Computed values

Formula	Symmetry	System	Functional	Remark	Result
LiGaSnSe4	Ama2, no. 40	-	HSE06	-	density 4.560 g/cm³; mean distance to the nearest neighbour 2.424 Å; lattice constant a 8.051 Å; lattice constant b 8.288 Å; lattice constant c 11.16 Å
HfTiAsSb	P3m1	P3m1 order with 25% unlike pairs	r2SCAN	-	density 8.482 g/cm³; mean distance to the nearest neighbour 2.692 Å; lattice constant a 3.845 Å; lattice constant c 25.87 Å
Zn5CrNi2O8	P4/mmm, no. 123	-	r2SCAN	-	density 6.721 g/cm³; mean distance to the nearest neighbour 2.083 Å; lattice constant a 4.279 Å; lattice constant c 8.424 Å; mean distance from the Zn site to its 6 nearest neighbours 2.129 Å
Ni5AgCu4Sb2	Cm, no. 8	-	r2SCAN	-	density 9.585 g/cm³; mean distance to the nearest neighbour 2.505 Å; lattice constant a 14.02 Å; lattice constant b 4.268 Å; lattice constant c 5.682 Å; β of the conventional cell 113.7 °
CoPt4	I4/mmm, no. 139	ferromagnetic (101) planes stacked antiferromagnetically	PBEsol	-	density 19.67 g/cm³; mean distance to the nearest neighbour 2.644 Å
CoPtCu2Al4	P4mm	-	PBEsol	-	density 7.891 g/cm³; mean distance to the nearest neighbour 2.531 Å; lattice constant a 2.883 Å; lattice constant c 12.38 Å; mean distance from the Cu site to its 8 nearest neighbours 2.568 Å
SnAsO4	I-4m2	-	r2SCAN	-	density 5.552 g/cm³; mean distance to the nearest neighbour 1.995 Å; lattice constant a 3.941 Å; lattice constant c 9.923 Å; mean distance from the As site to its 6 nearest neighbours 1.995 Å
CrTaF6	P4/mmm, no. 123	ordering with P4/mmm symmetry, 33% of pairs unlike	PBEsol	-	density 4.530 g/cm³; mean distance to the nearest neighbour 1.986 Å
Al2B5N4P3	R3m, no. 160	-	r²SCAN+rVV10	-	density 3.139 g/cm³; mean distance to the nearest neighbour 1.740 Å; lattice constant a 2.838 Å; lattice constant c 58.48 Å; mean distance from the P site to its first shell of neighbours 1.930 Å
CaMg5InGa	C2/c, no. 15	-	r2SCAN	doubtful: the k-mesh, or the interpolation on it, may be too coarse	density 3.043 g/cm³; mean distance to the nearest neighbour 2.919 Å; lattice constant a 9.652 Å; lattice constant b 11.30 Å; lattice constant c 7.518 Å; β of the conventional cell 112.9 °
Be2AsN3	Cmc21	-	HSE06	-	density 4.380 g/cm³; mean distance to the nearest neighbour 1.748 Å; lattice constant a 8.679 Å; lattice constant b 4.997 Å; lattice constant c 4.719 Å; mean distance from the As site to its 4 nearest neighbours 1.796 Å
Cs2Zn2SbP	P-6m2, no. 187	ordering with P-6m2 symmetry, 50% of pairs unlike	r2SCAN	-	density 4.687 g/cm³; mean distance to the nearest neighbour 2.892 Å; lattice constant a 8.675 Å; lattice constant c 11.94 Å